First-principles data

1. Pd₃CuSe₆ (palladium copper selenide) [R3], point defect C(Se) (site 1 of 2), 1-in-24 replacement: HSE03 N(E) within ~0.4 eV of EF 0.374 states/eV per atom
2. W₃TaS₃Se₅ [Pm], point defect Se(S)× (site 1 of 3), 24-atom simulation cell: DFT (LDA) N(E) within ~0.4 eV of EF 0.286 states/eV per atom
3. Ru₂CuAl₃ intermetallic [P4/nmm], point defect Vac(Al)× (8-fold site), 24-atom simulation cell: DFT-r2SCAN N(E) within ~0.4 eV of EF 0.360 states/eV per atom
4. MoNi₃ intermetallic [P6₃/mmc], point defect Vac(Mo)×, 24-atom simulation cell: DFT-r2SCAN N(E) within ~0.4 eV of EF 0.820 states/eV per atom